Calculated properties

Within r2SCAN meta-GGA, In2GaAlO6 (space group Cm) (-0.5% biaxial strain in the (010) plane) is found to have a mean electron effective mass of 0.26 m_e.

Within r2SCAN+D3(BJ), Pt5PdS12 (platinum palladium sulfide) (space group C2/m, monoclinic) (+0.8% uniaxial deformation along [100]) is found to have a mean electron effective mass of 0.33 m_e.